Simulation summary

Crystal & System & Method & Remark & Gibbs free energy barrier at 25 °C (largest rise from the reactants or any preceding minimum) [kJ/mol] \\
\hline
aqueous-phase reaction of H₂F₃⁻ with SiH(SiH₃)₂-SiH₃ (Si cluster model) that breaks the Si-Si bond & with 3 extra explicit water molecules and 1 M etchant, via a direct route with no adduct, other than the lowest route identified & ωB97M-V/C-PCM//B3LYP-D4 & this method missed its lab check & 123.6 \\
aqueous GaCl₂(H₂O)-PH₂ + HF reaction (Ga–P cleavage, GaP cluster model) & pathway other than the lowest located, new ligand first coordinates at the metal center, 3 additional waters treated explicitly, 1 molar etchant & LC-ωPBE-D3(BJ)/SMD//B3LYP-D4 & this method missed its lab check; the metal has fewer neighbors than in many solids, so may react far more easily than its film; the metal may hold too few waters; ωB97M-V's barriers on metals are below measured ones & 33.6 \\